Simulation summary

monoclinic TiW (P21/m, #11) by DFT (r2SCAN) => reflectivity (450 nm) 50 %, reflectivity (550 nm) 51 %, reflectivity (633 nm) 52 %, reflectivity (650 nm) 53 %